Calculated properties

Calculations on WC (tungsten carbide) [P-6m2] (WC-type structure, under a constant hydrostatic pressure of 8 GPa, in shear on (0001) along [1-100], other stresses relaxed, stress and strain counted from the hydrostatic state) with r²SCAN yield a distance between the W-C neighbours that the load stretches most (at 14% shear strain) of 2.410 Å, a distance between the W-C neighbours that the load stretches most (at 15.7% shear strain) of 2.464 Å, a distance between the W-C neighbours that the load stretches most (at 17.5% shear strain) of 2.527 Å and a distance between the W-C neighbours that the load stretches most (at 21% shear strain) of 2.643 Å.